Within r²SCAN+rVV10, TiSeO3F2 (space group #14) is found to have a per-atom electron population of the occupied Ti(3d) states of 1.9, an occupied Ti 3d band centre relative to the VBM of -3.56 eV, a per-atom electron population of the occupied Se(4p) states of 2.0, an occupied Se 4p band centre relative to the VBM of -4.63 eV, a per-atom electron population of the occupied O(2p) states of 4.8 and an occupied O 2p band centre relative to the VBM of -2.44 eV. TeS (space group #19) was studied in r²SCAN+rVV10, where its me*[001] equals 0.31 mₑ, its effective electron mass in the a direction equals 1.3 mₑ and its electron m* (∥ b) equals 7.1 mₑ. Within DFT-r2SCAN, MnPd4Au3 (space group I4/mmm) is found to have an average interband dielectric loss factor ε″ over the 800–2500 nm band of 34. C6H8Cl3NO (space group #14) was studied in r²SCAN+rVV10, where its mh* along a equals 1.4 mₑ and its mh* along b equals 7.1 mₑ. (NH4)2TiP4O13 (space group #2) was studied in r²SCAN+rVV10, where its conduction-band effective mass equals 27.00 mₑ. Within DFT-r2SCAN, Ba3Cu2O6 (space group I4/mmm) is found to have a per-atom electron population of the occupied Ba(5p) states of 5.9, a Ba 5p-band center vs. EF (occupied states) of -10.80 eV, a per-atom electron population of the occupied Cu(3d) states of 9.1, a Cu 3d-band center vs. EF (occupied states) of -3.48 eV, a per-atom electron population of the occupied O(2p) states of 5.2 and an O 2p-band center vs. EF (occupied states) of -2.16 eV. TlSc(CO3)2 (space group #15) was studied in DFT-r2SCAN, where its ΔHf equals -2.0 eV per atom. Within r²SCAN+U, BaFeSi4O10 (space group #129) is found to have a mean atoms-in-molecules (AIM) charge on Ba of 1.71 e, a mean atoms-in-molecules (AIM) charge on Fe of 1.47 e, a mean atoms-in-molecules (AIM) charge on Si of 3.35 e and a mean atoms-in-molecules (AIM) charge on O of -1.66 e. Within DFT-r2SCAN, lithium metaplumbate (Li2PbO3) (space group #15) is found to have an elastic constant C46 of 26.3 GPa. YbCuBi (space group #194) was studied in DFT-r2SCAN, where its elastic constant C11 equals 117 GPa, its elastic constant C12 equals 61.0 GPa, its elastic constant C13 equals 31.6 GPa, its elastic constant C33 equals 54.3 GPa and its elastic constant C44 equals 32.9 GPa. The 119Sn Mössbauer resonance in CaIn12Sn6 (space group #148) was studied in DFT-r2SCAN, where its isomer shift (IS) at the Sn site relative to CaSnO3 or SnO2 equals 2.53 mm/s, its tin quadrupole splitting Δ equals -0.98 mm/s, its Vzz(Sn) equals 11.6 ×10²¹ V/m² and its Sn-site field-gradient asymmetry parameter equals 0.37. SrSbAs (space group #11) was studied in r²SCAN+rVV10, where its real part ε1 of the complex permittivity for 633 nm light equals 4.9 and its imaginary dielectric function ε2(633 nm) equals 6.5. Within DFT-r2SCAN, Y6C2AsS3 (space group #12) is found to have a per-atom electron population of the occupied Y(4d) states of 1.9, a per-atom electron population of the occupied C(2p) states of 3.4, a C 2p-band center vs. EF (occupied states) of -1.92 eV, a per-atom electron population of the occupied As(4s) states of 1.4, an As 4s-band center vs. EF (occupied states) of -11.19 eV and a per-atom electron population of the occupied As(4p) states of 3.9. Within DFT-r2SCAN, ZrAg3 (space group #59) is found to have a ΔHf of 0.0 eV per atom. CsBaAcCl6 (space group #163) was studied in r²SCAN+rVV10, where its Vzz(Cs) equals 4.14 ×10²¹ V/m², its Cs-site field-gradient asymmetry parameter equals 0.00, its magnitude of the Cs quadrupole coupling constant equals 0.344 MHz, its highest pure quadrupole resonance frequency of cesium equals 0.074 MHz, its Vzz(Ba) equals 5.30 ×10²¹ V/m² and its Ba-site field-gradient asymmetry parameter equals 0.00. Within DFT-r2SCAN, CaCoPtGe2 (space group #119) is found to have a per-atom electron population of the occupied Co(3d) states of 7.9, a Co 3d-band center vs. EF (occupied states) of -1.98 eV, a per-atom electron population of the occupied Pt(5d) states of 9.0, a Pt 5d-band center vs. EF (occupied states) of -4.12 eV, a per-atom electron population of the occupied Ge(4s) states of 1.5 and a Ge 4s-band center vs. EF (occupied states) of -9.26 eV.